Simulation summary

ordered Ga₀.₅Al₀.₅Ru (No. 225) by DFT-PBEsol => lowest q = 0 optical phonon frequency ν_opt (minus sign if imaginary) 173.5 1/cm